{"formula": "TaPt", "sg": "P4/nmm", "case": "+1.5% biaxial strain in the (100) plane", "xc": "r2SCAN+D3(BJ)", "electronic density of states near the Fermi level (within about 0.2 eV) [states/eV per atom]": 0.419, "average electron speed at the Fermi level [10⁵ m/s]": 6.155, "energy relative to the unstrained structure [meV atom⁻¹]": 5.859, "⟨σ∥⟩ (tension positive) [GPa]": 3.615}
{"formula": "BaCaMgAu2", "sg": "I-4m2", "xc": "MS2", "electronic density of states near the Fermi level (within about 0.2 eV) [states/eV per atom]": 0.626}